formula, system, method, remark, result
C5H5 overlayer on Al-terminated NiAl(100), 1.49 nm² cell, rev-vdW-DF2, "a forced packing, past saturation", work function (5.4 per nm²) 4.13 eV; mean Bader charge per adsorbate (5.4 per nm²) -1.05 e
an adlayer of EtCp on Co/Si-terminated CoSi2(110), 1.21 nm² cell, rev-vdW-DF2, -, work function (3.3 per nm²) 3.43 eV; mean Bader charge per adsorbate (3.3 per nm²) -1.21 e; work function (4.9 per nm²) 3.75 eV; mean Bader charge per adsorbate (4.9 per nm²) -0.62 e